At the SCAN level, the niobium vanadium silicide NbVSi [P4/nmm, no. 129] shows a near-Fermi-level density of states (DOS, window half-width ≈ 0.2 eV) of 0.501 states/eV per atom.